We ran RPBE on rescaled r²SCAN geometries (VASP) on substitutional P on the Au site at the (111) intrinsic stacking fault in cubic Au (Fm3̄m, cubic) (with respect to the same site in the bulk) (remark: not checked against measurements; a lower structure may be missing) and found that its segregation energy in a hexagonally stacked layer 1.2 Å from the fault centre is -0.055 eV and its site energy at 3.6 Å from the fault center (cubic stacking) is -0.035 eV.
When a ruthenium dopant on an aluminum site in wurtzite AlN (charge -1, spin 1, about C3v symmetry, nucleus: Ru with 4 N at 2.11 to 2.13 Å, part of the defect and with the most spin) is calculated with HSE (remark: the ground state is unsure), the net spin within the atom's Voronoi cell is 1.470 electrons, the s contribution to the site's PAW-sphere spin magnetisation is 0.006 electrons, the p-projected spin magnetization within the atom's PAW sphere is 0.042 electrons and the Nd↑ − Nd↓ in the atom's PAW sphere is 1.248 electrons.
When the reaction AlH2(N(CH3)3)* → AlH(N(CH3)3)* + H* on Al/Cu-terminated η2-CuAl(001) (axes b < c < a) is calculated with RPBE//rev-vdW-DF2 (remark: this method puts whole depositions too far uphill), the reaction energy for separately adsorbed reactants and products is 0.11 eV.
When silicon diffusing by the vacancy mechanism in cubic ScAl (Pm3̄m, cubic) (occupying the Al lattice site, associated with a missing Al atom) is calculated with PBEsol on r²SCAN geometries (remark: not checked against measurements), the vacancy–solute binding energy, positive for attraction is 0.29 eV.
We ran LAK with a full core hole on r²SCAN geometries on an O atom (neighbours Zn at 1.95 Å (which has 4 O), Zn at 1.98 Å (4 O), Zn at 2.01 Å (4 O), Zn at 2.02 Å (3 O); 3.26 Å from the defect) at an O vacancy (charge 0; the missing O was bonded to 4 Zn; nearest metals Zn at 1.5 Å, Zn at 1.6 Å, Zn at 1.9 Å, Zn at 2.2 Å and Zn at 3.1 Å) in gallium zinc oxide (amorphous, 1 Ga per 2 Zn) (remark: such values missed their lab check; a learned potential made the glass) and found that its oxygen K-edge absorption threshold shift ΔE relative to the same atom in the absence of the defect is -0.40 eV and its change in oxygen K-edge X-ray absorption centroid energy from that of the same atom without the defect is -0.05 eV.
When an iron dopant on a dysprosium site in bixbyite Dy₂O₃ (site 8a, first coordination shell 6 × O, average site–O distance 2.28 Å) is calculated with r²SCAN, the Bader charge of the Fe atom in charge state +2 is 1.97 e, the Bader charge of the Fe atom in charge state +1 is 1.91 e, the Bader charge of the Fe atom in charge state 0 is 1.85 e, the Bader charge of the Fe atom in charge state -1 is 1.40 e and the Bader charge of the Fe atom in charge state -2 is 0.81 e.
When the reaction I(g) → I(surface) on initially bare Rh(100), after adsorbing 0.9 I per nm² (1.15 nm² cell) is calculated with rev-vdW-DF2//r²SCAN+rVV10 (remark: r2SCAN+rVV10 missed its lab check), the coverage-averaged reaction energy, 0 → this coverage is -3.82 eV.
We ran HISS on a defect pair of a silver dopant on a zinc site and a missing oxygen atom in wurtzite ZnO (net magnetization 0 μB (q = +1), 1 μB (q = 0)) (remark: one charge is never the lowest (negative U); such values missed their lab check) and found that its Franck–Condon shift dFC in charge state +1, from the geometry of charge state 0 is 1.20 eV, its Huang–Rhys factor S for relaxation in charge state +1 from the geometry of charge state 0 is 89, its ħΩ (charge +1, +1/0 configuration coordinate) is 12 meV, its ħΩ (charge 0, +1/0 configuration coordinate) is 17 meV and its emission FWHM at 0 K for hole capture in charge state 0 is 0.38 eV.
We ran r²SCAN-D4//ωB97X-D3(BJ) on the gas-phase ion-pair formation e⁻ + Ta(NMe2) → Ta⁻ + NMe2⁺ (rearranged) + e⁻ (remark: not checked against measurements; an atom's spin-orbit lowering may be too small) and found that its thermochemical threshold at 0 K is 9.47 eV.
We ran r²SCAN on Ca on Al's site next to Mg on Al's site in alpha-Al2O3 (R-3c) (in its lowest form at each charge) (remark: the pair may not be bound; not checked against measurements) and found that its lowest eigenvalue of the elastic dipole tensor in charge state -2, with the Fermi level at the VBM (positive for lattice expansion) is 10.3 eV, its intermediate principal value of the force dipole tensor (elastic dipole, positive for dilation of the crystal) in the -2 charge state, EF at the valence band top is 36.4 eV and its most positive principal value of the elastic dipole tensor for charge state -2, Fermi level pinned at the VBM (positive for an expansive defect) is 38.2 eV.
We ran rev-vdW-DF2 on the step SiH₄* + F* → SiH₃* + HF* on Mo(321) with a preadsorbed F coverage of 10.8 nm⁻² (A = 1.11 nm²) (remark: this method missed its lab check on clean surfaces' barriers; the layer rearranges into a higher form than its reference, and a lower one may exist) and found that its ETS − E(separately adsorbed products) is 1.04 eV.
When a tungsten dopant on a hafnium site in hafnon (HfSiO₄) is calculated with r²SCAN (remark: the spin is unsure), the unpaired electron number in the q = +2 state is 0.0, the unpaired electron number in the q = +1 state is 1, the unpaired electron number in the q = 0 state is 2, the unpaired electron number in the q = -1 state is 3, the on-site magnetic moment of W in the +1 charge state, integrated over the PAW sphere is 0.86 μ_B and the on-site magnetic moment of W in the 0 charge state, integrated over the PAW sphere is 1.74 μ_B.
When a parallel bilayer of Sb2Te3 in AbCaB AbCaB stacking (anion positions in capital letters, lowest atomic plane first) is calculated with rev-vdW-DF2 (remark: not checked against measurements; sensitive to the choice of valence shells), the energy relative to AbCaB CaBcA stacking is 49.84 meV per unit cell and the interlayer distance between facing atomic planes is 3.059 Å.
When the reaction Cu(hfac)(cod)* → Cu(cyclo[CH2CH2CHCHCH2CHCHCH])(hfac)* + H* on Al/Cu-terminated θ-CuAl2(101) (cod: 1,5-cyclooctadiene, hfac: hexafluoroacetylacetonate) is calculated with optB88-vdW//rev-vdW-DF2 (remark: this method puts whole depositions too far uphill; a bond is so stretched that an adsorbate may be little more than its pieces), the reaction energy for separately adsorbed reactants and products is 0.12 eV.
We ran r²SCAN on HSE06 geometries on Nb on Sn's site next to Zn on Sn's site in rutile SnO2 (P42/mnm) (charge 0, spin 1/2, about Cs symmetry, nucleus: Sn with 6 O at 2.05 to 2.07 Å, 4.8 Å from the atom with the most spin, mean of 2 alike) and found that its net spin within the atom's Voronoi cell is 0.000 electrons.
We ran ωB97M-V//ωB97X-D3(BJ) on the gas-phase reaction Ga(C₂H₅)₂(CH₃O) + CH₃OH → Ga(C₂H₅)(CH₃O)₂ + C₂H₆ (remark: this method missed its lab check on activation energies) and found that its ΔH‡(298 K) relative to separated reactants on the singlet surface is 45.9 kJ/mol.